First-principles data

Within DFT (r2SCAN), tetragonal AuHfNSc$_{2}$ (P4/mmm) is found to have a 3d orbital population per Sc atom (occupied states) of 1.8, a centre of gravity of the occupied Sc 3d states with respect to the Fermi energy of -2.03 eV, a 5d orbital population per Hf atom (occupied states) of 2.8, a centre of gravity of the occupied Hf 5d states with respect to the Fermi energy of -2.23 eV, a 5d orbital population per Au atom (occupied states) of 9.5 and a centre of gravity of the occupied Au 5d states with respect to the Fermi energy of -4.60 eV.

Within DFT (r2SCAN), tetragonal PdSb$_{2}$Sm (P4/nmm) is found to have a 5p orbital population per Sb atom (occupied states) of 3.4 and a centre of gravity of the occupied Sb 5p states with respect to the Fermi energy of -3.04 eV.

Within DFT (r2SCAN), monoclinic Ag$_{3}$BiF$_{7}$ (Cm) is found to have a 2p orbital population per F atom (occupied states) of 5.7 and a centre of gravity of the occupied F 2p states with respect to the top of the valence band of -3.81 eV.

Within r2SCAN+U, MnRhVO6 (P-31c) is found to have a 2p orbital population per O atom (occupied states) of 4.8 and a centre of gravity of the occupied O 2p states with respect to the top of the valence band of -3.97 eV.

Within r2SCAN+rVV10, rhombohedral CSe$_{2}$Ta$_{2}$ (R$\bar{3}$m) is found to have a 5d orbital population per Ta atom (occupied states) of 3.8, a 2p orbital population per C atom (occupied states) of 3.4, a centre of gravity of the occupied C 2p states with respect to the Fermi energy of -5.08 eV, a 4p orbital population per Se atom (occupied states) of 4.3 and a centre of gravity of the occupied Se 4p states with respect to the Fermi energy of -3.52 eV.

Within DFT (r2SCAN), monoclinic Ag$_{3}$Au$_{2}$Ca$_{2}$ (C2/m) is found to have a 4d orbital population per Ag atom (occupied states) of 9.9, a centre of gravity of the occupied Ag 4d states with respect to the Fermi energy of -4.83 eV, a 5d orbital population per Au atom (occupied states) of 9.8 and a centre of gravity of the occupied Au 5d states with respect to the Fermi energy of -4.78 eV.

Within DFT (r2SCAN), orthorhombic Cu$_{4}$Ge$_{2}$Sc$_{2}$Si$_{2}$Y (Immm) is found to have a 4d orbital population per Y atom (occupied states) of 2.3, a centre of gravity of the occupied Y 4d states with respect to the Fermi energy of -2.76 eV, a 3d orbital population per Sc atom (occupied states) of 1.9, a centre of gravity of the occupied Sc 3d states with respect to the Fermi energy of -2.30 eV, a 3d orbital population per Cu atom (occupied states) of 9.7 and a centre of gravity of the occupied Cu 3d states with respect to the Fermi energy of -3.68 eV.

triclinic rubidium tetraborate (P$\bar{1}$) was studied in DFT (r2SCAN), where its 4p orbital population per Rb atom (occupied states) equals 6.0, its centre of gravity of the occupied Rb 4p states with respect to the top of the valence band equals -8.87 eV, its 2p orbital population per B atom (occupied states) equals 1.1, its centre of gravity of the occupied B 2p states with respect to the top of the valence band equals -5.12 eV, its 2p orbital population per O atom (occupied states) equals 5.0 and its centre of gravity of the occupied O 2p states with respect to the top of the valence band equals -2.94 eV.

La3AlSn2 (Pnma) was studied in DFT (r2SCAN), where its 5d orbital population per La atom (occupied states) equals 2.1, its centre of gravity of the occupied La 5d states with respect to the Fermi energy equals -1.47 eV, its 4f orbital population per La atom (occupied states) equals 0.1, its centre of gravity of the occupied La 4f states with respect to the Fermi energy equals -1.24 eV, its 3p orbital population per Al atom (occupied states) equals 2.1 and its centre of gravity of the occupied Al 3p states with respect to the Fermi energy equals -2.46 eV.

Within DFT (r2SCAN), Ho2SbO2 (I4/mmm) is found to have a 2p orbital population per O atom (occupied states) of 4.8 and a centre of gravity of the occupied O 2p states with respect to the Fermi energy of -4.62 eV.

Within r2SCAN+rVV10, Cs2LiHgBr5 (Cmc21) is found to have a 5p orbital population per Cs atom (occupied states) of 6.0, a centre of gravity of the occupied Cs 5p states with respect to the top of the valence band of -6.41 eV, a 5d orbital population per Hg atom (occupied states) of 10, a centre of gravity of the occupied Hg 5d states with respect to the top of the valence band of -5.31 eV, a 4p orbital population per Br atom (occupied states) of 5.7 and a centre of gravity of the occupied Br 4p states with respect to the top of the valence band of -0.99 eV.

Within r2SCAN+U, NaFeMo2O8 (C2/c) is found to have a 3d orbital population per Fe atom (occupied states) of 5.6, a centre of gravity of the occupied Fe 3d states with respect to the top of the valence band of -5.49 eV, a 4d orbital population per Mo atom (occupied states) of 3.4, a centre of gravity of the occupied Mo 4d states with respect to the top of the valence band of -3.63 eV, a 2p orbital population per O atom (occupied states) of 4.8 and a centre of gravity of the occupied O 2p states with respect to the top of the valence band of -2.07 eV.